Calculated properties

formula  symmetry  case  theory  theoretical gap between the highest occupied and lowest unoccupied levels [eV]
barium zirconium tin oxide Ba2ZrSnO6  P4/mmm, No. 123  Bi_Zr, 1 in 4  vdW-DF-cx  0.000